Relaxed structures from a DFT study of these cases:
- interstitial Br in TiAl (P4/mmm)
- a neutral Al vacancy in TiAl (P4/mmm)
- Br trapped at a vacancy of Al in TiAl (P4/mmm)
- a neutral Ti vacancy in TiAl (P4/mmm)
- Br trapped at a vacancy of Ti in TiAl (P4/mmm)
- Br migration by the interstitial mechanism in TiAl (P4/mmm)

They can include metastable forms, forms that only their symmetry keeps from distorting, and reference structures, such as a clean host or a free molecule. Many lattices were held, and may come from another functional. Learned potentials proposed many of the starting structures, and made any amorphous part.

A supercell (48 Al, 1 Br and 48 Ti atoms), relaxed in r2SCAN:
97
Lattice="0 11.2465 0 -11.2465 0 0 5.6233 5.6233 12.194" pbc="T T T"
Ti -5.616 5.629 0.023
Ti -2.819 5.63 0.023
Ti -5.616 8.426 0.023
Ti -2.819 8.426 0.022
Al -9.841 1.404 0.996
Al -7.01 1.406 1.956
Al -4.217 1.404 2.027
Al -1.425 1.403 1.956
Al -9.84 4.235 1.956
Al -7.045 4.201 2.036
Al -4.218 4.218 2.041
Al -1.39 4.2 2.036
Al -9.841 7.028 2.027
Al -7.027 7.027 2.041
Al -4.218 7.028 2.048
Al -1.409 7.029 2.04
Al -9.843 9.82 1.956
Al -4.217 9.837 2.041
Al -7.045 9.855 2.036
Al -1.39 9.855 2.036
Br 1.405 12.651 3.255
Ti -5.591 2.813 4.083
Ti -2.842 2.813 4.082
Ti -5.624 5.622 4.053
Ti -2.811 5.62 4.052
Ti -8.432 5.655 4.083
Ti -0.005 5.654 4.082
Ti -8.432 8.403 4.082
Ti -5.626 8.434 4.052
Ti -2.813 8.432 4.054
Ti -0.005 8.402 4.083
Ti -5.592 11.24 4.082
Ti -2.844 11.24 4.083
Ti -8.294 2.952 4.273
Ti -0.14 2.951 4.276
Ti -8.295 11.106 4.276
Ti -0.142 11.104 4.274
Al -4.218 4.242 6.135
Al 1.407 4.263 6.125
Al -7.003 7.028 6.135
Al -4.218 7.027 6.131
Al -1.433 7.028 6.135
Al 1.405 7.028 6.124
Al -4.218 9.812 6.135
Al 1.405 9.793 6.126
Al -1.452 12.65 6.126
Al -6.983 12.652 6.125
Al -4.217 12.651 6.124
Al -6.968 4.277 6.159
Al -1.467 4.277 6.16
Al -6.969 9.779 6.16
Al -1.468 9.778 6.159
Al 1.406 12.651 6.18
Ti 0.003 5.63 8.148
Ti 2.808 5.631 8.148
Ti 0.003 8.425 8.148
Ti 2.808 8.426 8.149
Ti -5.615 11.248 8.148
Ti -2.82 11.249 8.148
Ti -0.008 11.237 8.091
Ti 2.818 11.239 8.091
Ti -5.614 14.053 8.148
Ti -2.819 14.053 8.149
Ti -0.007 14.064 8.091
Ti 2.82 14.065 8.092
Ti -5.62 5.625 8.214
Ti -2.815 5.624 8.215
Ti -5.621 8.431 8.215
Ti -2.816 8.429 8.213
Al 1.406 7.028 10.143
Al -1.349 9.896 10.123
Al 1.404 9.872 10.139
Al 4.16 9.897 10.123
Al -1.373 12.649 10.139
Al -4.218 12.651 10.143
Al 1.406 12.651 10.142
Al 4.185 12.652 10.139
Al -1.348 15.405 10.123
Al 1.407 15.43 10.139
Al 4.161 15.406 10.122
Al -1.359 7.029 10.161
Al 4.17 7.027 10.161
Al -4.217 9.887 10.161
Al -4.219 15.415 10.161
Al -4.217 7.028 10.259
Ti -2.668 8.577 12.052
Ti 5.481 8.576 12.05
Ti -2.669 16.726 12.05
Ti 5.48 16.725 12.051
Ti 0.054 8.453 12.168
Ti 2.759 8.454 12.169
Ti -2.792 11.299 12.168
Ti 5.602 11.298 12.168
Ti -2.791 14.004 12.168
Ti 5.603 14.003 12.167
Ti 0.053 16.847 12.169
Ti 2.758 16.849 12.168

A supercell (47 Al, 1 Br and 48 Ti atoms), relaxed in r2SCAN:
96
Lattice="0 11.2465 0 -11.2465 0 0 5.6233 5.6233 12.194" pbc="T T T"
Ti -8.434 5.624 0.004
Ti -5.624 5.623 0.004
Ti -8.436 8.434 0.005
Ti -5.625 8.433 0.004
Al -9.683 1.408 2.032
Al -7.029 1.405 2.033
Al -4.373 1.402 2.033
Br -1.402 1.409 2.003
Al -9.841 4.217 2.031
Al -7.029 4.204 2.031
Al -4.217 4.217 2.032
Al -1.404 4.375 2.033
Al -9.854 7.028 2.031
Al -7.029 7.029 2.031
Al -4.205 7.029 2.031
Al -1.406 7.028 2.032
Al -1.408 9.683 2.031
Al -9.841 9.84 2.031
Al -4.218 9.841 2.031
Al -7.029 9.852 2.032
Ti -8.438 2.816 4.09
Ti -5.621 2.815 4.09
Ti -2.827 2.829 4.074
Ti 0.015 2.827 4.072
Ti -8.434 5.623 4.058
Ti -5.625 5.623 4.058
Ti -2.817 5.62 4.09
Ti 0.006 5.62 4.091
Ti -8.435 8.433 4.057
Ti -5.626 8.432 4.058
Ti -2.818 8.436 4.09
Ti 0.005 8.437 4.089
Ti -8.439 11.24 4.089
Ti -5.621 11.239 4.091
Ti -2.825 11.231 4.071
Ti 0.014 11.23 4.068
Al -7.03 4.224 6.103
Al -4.22 4.219 6.102
Al -1.405 4.214 6.096
Al 1.409 4.22 6.104
Al -7.03 7.029 6.099
Al -4.224 7.029 6.103
Al -1.406 7.029 6.104
Al 1.413 7.029 6.103
Al -7.03 9.832 6.103
Al -4.22 9.837 6.102
Al -1.406 9.844 6.096
Al 1.408 9.838 6.102
Al -7.03 12.651 6.103
Al -4.213 12.65 6.095
Al -1.406 12.652 6.078
Al 1.401 12.652 6.095
Ti -5.625 5.625 8.138
Ti -2.813 5.622 8.128
Ti 0.001 5.622 8.129
Ti 2.816 5.626 8.141
Ti -5.626 8.431 8.14
Ti -2.812 8.435 8.128
Ti 0.001 8.436 8.128
Ti 2.814 8.432 8.141
Ti -5.622 11.245 8.128
Ti -2.808 11.249 8.118
Ti -0.003 11.249 8.119
Ti 2.81 11.245 8.128
Ti -5.622 14.059 8.126
Ti -2.809 14.055 8.116
Ti -0.003 14.054 8.119
Ti 2.811 14.059 8.128
Al -4.221 7.028 10.161
Al -1.406 7.028 10.153
Al 1.409 7.028 10.162
Al 4.218 7.028 10.178
Al -4.215 9.842 10.155
Al -1.407 9.846 10.155
Al 1.403 9.842 10.155
Al 4.218 9.837 10.161
Al -4.212 12.651 10.154
Al -1.407 12.652 10.158
Al 1.399 12.652 10.154
Al 4.217 12.652 10.153
Al -4.216 15.461 10.154
Al -1.406 15.457 10.154
Al 1.403 15.461 10.155
Al 4.217 15.466 10.161
Ti -2.815 5.618 12.168
Ti 0.001 5.617 12.167
Ti -2.813 8.439 12.168
Ti 0.003 8.438 12.169
Ti -5.607 8.45 12.185
Ti 2.796 8.45 12.182
Ti -5.619 11.244 12.167
Ti 2.806 11.243 12.168
Ti -5.619 14.059 12.168
Ti 2.806 14.059 12.168
Ti -5.608 16.853 12.186
Ti 2.796 16.854 12.185

A supercell (47 Al, 1 Br and 48 Ti atoms), relaxed in r2SCAN:
96
Lattice="0 11.2465 0 -11.2465 0 0 5.6233 5.6233 12.194" pbc="T T T"
Ti -8.432 5.626 0.012
Ti -5.625 5.624 0.011
Ti -8.434 8.433 0.012
Ti -5.626 8.431 0.011
Al -9.69 1.409 2.026
Al -7.029 1.405 2.023
Al -4.367 1.402 2.026
Al -9.847 4.21 2.032
Al -7.029 4.201 2.03
Al -4.21 4.21 2.032
Al -1.402 4.368 2.026
Al -9.857 7.028 2.03
Al -7.029 7.029 2.033
Al -4.201 7.029 2.03
Al -1.406 7.029 2.024
Al -1.41 9.689 2.026
Al -9.847 9.847 2.032
Al -4.211 9.847 2.032
Al -7.029 9.856 2.03
Br -1.405 1.408 2.277
Ti -8.435 5.623 4.049
Ti -5.623 5.622 4.05
Ti -8.436 8.434 4.049
Ti -5.624 8.433 4.05
Ti -8.432 2.815 4.092
Ti -5.624 2.815 4.091
Ti -2.835 2.836 4.1
Ti 0.025 2.837 4.1
Ti -2.816 5.624 4.091
Ti 0.004 5.625 4.093
Ti -2.816 8.432 4.092
Ti 0.004 8.433 4.091
Ti -8.434 11.242 4.091
Ti -5.626 11.241 4.093
Ti -2.836 11.221 4.099
Ti 0.024 11.223 4.098
Al -7.029 4.228 6.105
Al -4.227 4.226 6.107
Al -1.405 4.22 6.099
Al 1.415 4.226 6.108
Al -7.029 7.029 6.1
Al -4.229 7.029 6.105
Al -1.406 7.029 6.106
Al 1.418 7.029 6.105
Al -7.029 9.828 6.105
Al -4.226 9.831 6.107
Al -1.406 9.839 6.098
Al 1.415 9.831 6.107
Al -7.029 12.652 6.106
Al -4.219 12.652 6.099
Al -1.405 12.652 6.089
Al 1.408 12.652 6.099
Ti -2.813 5.623 8.129
Ti 0.001 5.623 8.129
Ti -2.812 8.436 8.129
Ti 0.002 8.436 8.129
Ti -5.622 11.245 8.129
Ti -2.808 11.249 8.11
Ti -0.001 11.248 8.11
Ti 2.812 11.245 8.129
Ti -5.622 14.06 8.129
Ti -2.81 14.057 8.108
Ti -0.002 14.056 8.11
Ti 2.812 14.059 8.13
Ti -5.627 5.626 8.152
Ti 2.816 5.627 8.153
Ti -5.627 8.43 8.153
Ti 2.815 8.431 8.153
Al -1.406 7.029 10.149
Al 4.217 12.652 10.149
Al -4.215 7.029 10.158
Al 1.403 7.028 10.158
Al 4.218 7.028 10.184
Al -4.209 9.848 10.152
Al 1.399 9.847 10.152
Al 4.218 9.843 10.158
Al -1.406 9.851 10.152
Al -4.206 12.652 10.152
Al -1.406 12.652 10.156
Al 1.395 12.651 10.152
Al -4.211 15.457 10.152
Al -1.407 15.452 10.152
Al 1.398 15.455 10.152
Al 4.217 15.461 10.158
Ti -2.814 5.617 12.159
Ti -0.001 5.615 12.158
Ti -2.811 8.441 12.158
Ti 0.002 8.44 12.16
Ti -5.604 8.454 12.161
Ti 2.794 8.452 12.162
Ti -5.616 11.246 12.158
Ti 2.806 11.244 12.16
Ti -5.617 14.059 12.16
Ti 2.804 14.057 12.159
Ti 2.792 16.849 12.161
Ti -5.606 16.852 12.165

A supercell (48 Al, 1 Br and 47 Ti atoms), relaxed in r2SCAN:
96
Lattice="0 11.2465 0 -11.2465 0 0 5.6233 5.6233 12.194" pbc="T T T"
Ti -5.623 0 -0.001
Ti -2.652 0 -0.001
Ti -8.422 2.824 -0.001
Ti -5.625 2.823 0
Ti -2.825 2.825 -0.001
Ti -8.424 5.622 0
Ti -5.623 5.623 -0.001
Ti -2.823 5.624 -0.001
Ti 0 5.623 -0.001
Ti -8.421 8.421 -0.001
Ti -5.622 8.423 0
Ti -2.825 8.422 -0.001
Ti 0 8.593 -0.001
Al -7.031 1.4 2.021
Al -4.215 1.401 2.021
Al -9.846 4.215 2.021
Al -7.029 4.217 2.034
Al -4.217 4.217 2.034
Al -1.401 4.215 2.021
Al -9.845 7.031 2.021
Al -7.029 7.029 2.034
Al -4.217 7.029 2.034
Al -1.4 7.031 2.021
Al -7.031 9.845 2.021
Al -4.216 9.846 2.021
Al -9.783 1.464 2.134
Al -1.464 1.463 2.134
Al -9.783 9.782 2.134
Al -1.465 9.782 2.135
Ti 0 2.81 4.046
Ti 0 8.436 4.045
Ti -8.436 11.246 4.045
Ti -2.811 11.246 4.046
Ti -8.41 2.836 4.094
Ti -5.624 2.814 4.065
Ti -2.837 2.837 4.093
Ti -8.432 5.622 4.065
Ti -5.624 5.623 4.086
Ti -2.815 5.623 4.066
Ti -0.001 5.623 4.053
Ti -8.409 8.409 4.093
Ti -5.623 8.431 4.065
Ti -2.837 8.409 4.094
Ti -5.624 11.246 4.054
Ti 0 11.246 4.118
Al -7.03 4.217 6.103
Al -4.217 4.217 6.104
Al -1.398 4.225 6.096
Al 1.398 4.225 6.096
Al -7.03 7.029 6.103
Al -4.218 7.029 6.103
Al -1.398 7.021 6.096
Al 1.398 7.021 6.096
Al -7.021 9.848 6.096
Al -4.225 9.848 6.096
Al -1.406 9.84 6.089
Al 1.406 9.84 6.089
Al -7.021 12.644 6.096
Al -4.225 12.644 6.096
Al -1.406 12.652 6.089
Al 1.406 12.652 6.089
Ti -5.624 5.623 8.074
Ti -2.813 5.623 8.148
Ti 0 5.624 8.139
Ti 2.812 5.623 8.148
Ti -5.623 8.434 8.148
Ti 0 8.439 8.127
Ti -2.787 8.46 8.099
Ti 2.785 8.461 8.099
Ti -5.623 11.247 8.139
Ti -2.808 11.246 8.127
Ti 0.001 11.247 8.108
Ti 2.809 11.247 8.127
Ti -2.786 14.032 8.099
Ti 2.786 14.033 8.098
Ti -5.623 14.059 8.148
Ti 0.001 14.055 8.126
Al -4.16 7.086 10.058
Al 4.158 7.088 10.058
Al -4.159 15.406 10.057
Al 4.159 15.406 10.057
Al -1.408 7.024 10.171
Al 1.407 7.025 10.171
Al -4.223 9.839 10.172
Al -1.406 9.84 10.159
Al 1.406 9.84 10.159
Al 4.222 9.839 10.171
Al -4.222 12.654 10.171
Al -1.406 12.652 10.159
Al 1.406 12.652 10.159
Al 4.222 12.654 10.172
Al -1.407 15.468 10.171
Al 1.407 15.469 10.171
Br -5.623 5.622 12.191
Ti -2.97 5.624 12.192
Ti 5.623 8.275 12.192

A supercell (48 Al, 1 Br and 47 Ti atoms), relaxed in r2SCAN:
96
Lattice="0 11.2465 0 -11.2465 0 0 5.6233 5.6233 12.194" pbc="T T T"
Ti -8.425 5.628 0.008
Ti -5.626 5.623 0.004
Ti -8.427 8.425 0.015
Ti -5.63 8.423 0.008
Al -9.702 1.423 2.032
Al -7.037 1.406 2.011
Al -4.369 1.399 2.017
Al -9.85 4.203 2.018
Al -7.025 4.204 2.031
Al -4.213 4.211 2.034
Al -1.401 4.369 2.016
Al -9.855 7.031 2.017
Al -7.025 7.023 2.034
Al -4.206 7.023 2.031
Al -1.409 7.035 2.011
Al -1.424 9.7 2.033
Al -4.205 9.848 2.019
Al -9.854 9.852 2.036
Al -7.033 9.853 2.017
Br -1.463 1.462 2.349
Ti -8.438 5.62 4.047
Ti -5.623 8.435 4.047
Ti 0.001 8.459 4.046
Ti -8.46 11.242 4.047
Ti -8.42 2.821 4.1
Ti -5.622 2.808 4.088
Ti -2.837 2.837 4.114
Ti 0.039 2.847 4.093
Ti -5.623 5.62 4.081
Ti -2.811 5.62 4.088
Ti 0.006 5.633 4.068
Ti -8.425 8.423 4.051
Ti -2.823 8.418 4.099
Ti -5.635 11.237 4.068
Ti -2.847 11.206 4.094
Ti 0.005 11.241 4.136
Al -7.035 4.217 6.102
Al -4.219 4.217 6.105
Al -1.396 4.227 6.096
Al 1.411 4.235 6.107
Al -7.037 7.035 6.095
Al -4.22 7.033 6.102
Al -1.394 7.028 6.1
Al 1.409 7.03 6.098
Al -7.032 9.835 6.099
Al -4.237 9.833 6.107
Al -1.409 9.835 6.096
Al 1.413 9.832 6.098
Al -7.029 12.638 6.1
Al -4.229 12.64 6.096
Al -1.41 12.655 6.094
Al 1.41 12.654 6.096
Ti -5.625 5.623 8.066
Ti -2.814 5.622 8.135
Ti 0.007 5.628 8.147
Ti -2.799 8.444 8.114
Ti 0.003 8.433 8.136
Ti 2.804 8.441 8.138
Ti -5.629 11.238 8.148
Ti -2.817 11.248 8.112
Ti -0.001 11.246 8.093
Ti 2.812 11.242 8.136
Ti -2.801 14.046 8.095
Ti 2.801 14.044 8.114
Ti -5.624 14.059 8.135
Ti -0.003 14.063 8.113
Ti 2.826 5.625 8.158
Ti -5.627 8.418 8.159
Al -4.2 7.033 10.122
Al -1.405 9.853 10.148
Al 1.392 12.649 10.148
Al 4.211 15.444 10.123
Al -4.206 15.45 10.117
Al -1.408 7.026 10.16
Al 1.42 7.021 10.171
Al 4.219 7.024 10.155
Al -4.214 9.835 10.161
Al 1.4 9.843 10.152
Al 4.222 9.825 10.171
Al -4.214 12.655 10.162
Al -1.409 12.653 10.151
Al 4.218 12.652 10.16
Al -1.411 15.458 10.162
Al 1.41 15.458 10.161
Al -5.579 5.577 12.074
Ti -2.868 5.625 12.172
Ti 0.006 5.614 12.157
Ti -5.602 8.349 12.176
Ti 0.003 8.446 12.162
Ti -2.8 8.459 12.158
Ti 2.788 8.456 12.167
Ti -5.617 11.238 12.156
Ti 2.797 11.241 12.161
Ti 2.785 14.044 12.158
Ti -5.628 14.112 12.172
Ti 2.897 16.846 12.176
